one-shot HSE06 on r²SCAN+rVV10 orbitals and geometries gives a vacuum-separated Hf0.5Zr0.5O2 (011) slab containing 6 cation planes and constructed from the non-centrosymmetric orthorhombic structure (space group Pca2_1) (1 O²⁻ per 75 Å² in excess on the positive surface with an equal deficit on the negative surface, 1×2 cell, Hf and Zr occupying alternate planes, polar along c) (remark: this method missed its lab check; the k-mesh can miss a band edge) an IE from the bulk valence band edge (P⁺ face) of 7.17 eV and an IP (bulk VBM, P⁻ surface) of 6.89 eV.